Computed values

Crystal & Symmetry & System & Theory & Remark & Result \\
\hline
Pb$_2$BiPS$_6$ & C2/m, No. 12 & with the lattice vectors of Pb$_2$BiSbS$_6$ & DFT-LDA & doubtful & density of states within about 0.2 eV of the Fermi energy 0.425 states/eV per atom \\
AgCu$_3$Ni$_2$Sn$_2$ & Amm2, No. 38 & (010)-plane biaxial strain: -1.5% & optB86b-vdW & - & density of states within about 0.2 eV of the Fermi energy 0.454 states/eV per atom \\
LiCuPbN$_2$ & P-4m2, No. 115 & - & GGA-PBEsol & doubtful & density of states within about 0.2 eV of the Fermi energy 0.160 states/eV per atom \\
orthorhombic CuTe & - & - & r2SCAN+D3(BJ) & - & density of states within about 0.2 eV of the Fermi energy 0.331 states/eV per atom; ⟨v$_F$⟩ 7.619 10⁵ m/s \\
A15 Nb$_3$Ge & - & (110)-plane biaxial strain: +1% & DFT-LDA & - & density of states within about 0.2 eV of the Fermi energy 1.266 states/eV per atom; strain energy 2.038 meV atom⁻¹; average in-plane stress (tensile positive) 2.533 GPa \\
antiperovskite Cr$_3$GaN & - & - & DFT-LDA & - & density of states within about 0.2 eV of the Fermi energy 0.952 states/eV per atom; polycrystalline shear modulus in the Voigt-Reuss-Hill approximation 134.1 GPa; VRH-averaged elastic modulus E 347.6 GPa; c$_{11}$ 567.9 GPa; c$_{12}$ 143.2 GPa; c$_{44}$ 97.65 GPa \\
rock-salt InAs & - & - & revPBE & - & density of states within about 0.2 eV of the Fermi energy 0.567 states/eV per atom; ⟨v$_F$⟩ 8.114 10⁵ m/s \\
ZrW3TiC5 & R3m & at 6 GPa & optB88-vdW & - & density of states within about 0.2 eV of the Fermi energy 0.435 states/eV per atom \\
PtCoSi$_4$ & R-3m, No. 166 & - & DFT-LDA & - & density of states within about 0.2 eV of the Fermi energy 0.184 states/eV per atom \\
Ta$_2$InC & P6$_3$/mmc, No. 194 & - & revPBE & - & density of states within about 0.2 eV of the Fermi energy 0.419 states/eV per atom \\
CuInClBr & Amm2, No. 38 & - & rev-vdW-DF2 & doubtful & density of states within about 0.2 eV of the Fermi energy 0.229 states/eV per atom \\
ZrWS$_4$ & P-6m2, No. 187 & - & DFT-LDA & doubtful & density of states within about 0.2 eV of the Fermi energy 0.196 states/eV per atom \\